First-principles data

CoPtAgAl3 in P4mm, on the lattice of CoPtNiAl3
functional: PBEsol
⟨d_NN⟩: 2.487 Å
average nearest-neighbor distance at the 8-coordinate Ag site: 2.647 Å

wurtzite ZnS in P63mc, +2.4% uniaxial strain along [0001], other dimensions held
functional: PBEsol
⟨d_NN⟩: 2.332 Å
smallest first-neighbour distance of zinc: 2.332 Å
longest Zn bond length in the first coordination shell: 2.352 Å

ScAg2Al in Fm-3m, on the lattice of LiAg2Al
functional: PBEsol
⟨d_NN⟩: 2.700 Å
average nearest-neighbor distance at the 8-coordinate Sc site: 2.700 Å

Li3As (lithium arsenide) in P63/mmc, on the lattice of Li3P
functional: r²SCAN
⟨d_NN⟩: 2.456 Å
average nearest-neighbor distance at the 11-coordinate As site: 2.614 Å

TiSiSe in P4/nmm, on the lattice of HfSiSe
functional: PBEsol
⟨d_NN⟩: 2.646 Å
average nearest-neighbor distance at the 9-coordinate Ti site: 2.765 Å

zinc-blende boron phosphide, +1.5% biaxial strain in the (110) plane, other dimensions held
functional: PBEsol
⟨d_NN⟩: 1.970 Å
smallest first-neighbour distance of phosphorus: 1.970 Å
longest P bond length in the first coordination shell: 1.984 Å

AlSb in F-43m, +3% biaxial strain in the (110) plane, other dimensions held
functional: PBEsol
⟨d_NN⟩: 2.706 Å
smallest first-neighbour distance of aluminum: 2.706 Å
longest Al bond length in the first coordination shell: 2.732 Å

TiWAl2 in P4/mmm, on the lattice of TiCuAl2
functional: PBEsol
⟨d_NN⟩: 2.675 Å
average nearest-neighbor distance at the 12-coordinate W site: 2.733 Å